{"formula": "cubic ErMg2La", "sg": "Fm-3m", "xc": "DFT-PBEsol", "net spin moment [μB per atom]": 0.63}
{"formula": "trigonal Cr4Zn2CS", "sg": "P-3m1", "xc": "hybrid DFT (HSE06)", "remark": "not the ground state; doubtful: the cell isn't fully relaxed", "net spin moment [μB per atom]": 1.64}
{"formula": "tetragonal CoCuAuNi2", "sg": "P4mm", "xc": "DFT (LDA)", "net spin moment [μB per atom]": 0.48}
{"formula": "monoclinic Fe5CoNi", "sg": "Cm", "xc": "DFT (r2SCAN)", "net spin moment [μB per atom]": 2.37}
{"formula": "CrFe3Se4", "sg": "P-43m", "xc": "DFT (r2SCAN)", "net spin moment [μB per atom]": 1.46}
{"formula": "orthorhombic BaEuAg2Cu2Ge4", "sg": "C222", "case": "[001] axis strained uniaxially by +1%", "xc": "hybrid DFT (HSE06)", "net spin moment [μB per atom]": 0.70}
{"formula": "hexagonal MnSiN2", "sg": "P63/mmc", "xc": "DFT (LDA)", "remark": "not the ground state", "net spin moment [μB per atom]": 0.64}
{"formula": "Mn2FeSi", "sg": "P4/mmm", "xc": "DFT-PBEsol", "net spin moment [μB per atom]": 1.39}
{"formula": "rhombohedral Sc2FeCo3", "sg": "R-3m", "case": "under biaxial strain of +0.8% in the (0001) plane", "xc": "WC", "net spin moment [μB per atom]": 0.58}
{"formula": "rhombohedral RbAmO2F2", "sg": "R-3m", "xc": "DFT-PBEsol", "net spin moment [μB per atom]": 0.67}
{"formula": "monoclinic BaAg2IrF8", "sg": "P2/m", "xc": "optB88-vdW", "net spin moment [μB per atom]": 0.08}
{"formula": "monoclinic MnRhCl6", "sg": "C2", "case": "parallel spins", "xc": "DFT-PBEsol", "net spin moment [μB per atom]": 0.50}
{"formula": "tetragonal Hf2Ir2Co2GaAl", "sg": "P-4m2", "xc": "SCAN", "net spin moment [μB per atom]": 0.25}
{"formula": "HfZrNiCo", "sg": "F-43m", "case": "on the lattice of HfZrRuCo", "xc": "DFT (r2SCAN)", "net spin moment [μB per atom]": 0.05}
{"formula": "monoclinic LiFeI4", "sg": "P2/m", "case": "ferromagnetic order", "xc": "r2SCAN+rVV10", "net spin moment [μB per atom]": 0.83}
{"formula": "monoclinic CoB2O4", "sg": "C2/c", "case": "spiral magnetic structure, 90° turn angle", "xc": "DFT-PBEsol", "net spin moment [μB per atom]": 0.00}